DFT results

We ran r2SCAN on Cd5 Li2 O5 [No. 12] and found that its shear modulus is 38 GPa and its Young's modulus is 101 GPa.

When the (100) surface plane of Al1 Ir1 Mg2 [No. 216] is calculated with r2SCAN, the work function is 3.42 eV.

We ran r2SCAN on Mo1 O3 Y1 [No. 62] and found that its free path beyond which half of the heat is carried at 300 K by the Boltzmann equation in r2SCAN is 8.3 nm and its share of the heat-carrying phonons' scattering that is by four-phonon collisions at 300 K by the Boltzmann equation in r2SCAN is 19.6 %.

We ran HSE06+D3 on TaI4 [C2/m] and found that its theoretical band gap is 1.00 eV.